Within RPA@r2SCAN, Nb₅VCr₂ (#5) (remark: doubtful: it includes the strain energy of another functional's geometry) is found to have an enthalpy of mixing ΔH_mix from the Immm end members V₃Cr and Nb₃Cr of 12.39 meV atom⁻¹.